formula, method, remark, ΔE_rxn (species adsorbed separately) [eV]
cleavage of SiCl₃CH₃* into CH₃* and SiCl₃* on PtSi(011) terminated by Si (axis convention b < a < c), rev-vdW-DF2, not checked against measurements, -1.28